* Cu<sub>4</sub>LaPt [P-6m2, No. 187], Ag<sub>Pt</sub> defect, 1 of 6 replaced: PBEsol substitution energy 1.5 eV
* GeSc<sub>2</sub>Se<sub>4</sub> [R3m, No. 160], S<sub>Se</sub> defect (site 1 of 4), 1 of 16 replaced: LDA (remark: doubtful: it includes the strain energy of another functional's geometry) substitution energy -0.2 eV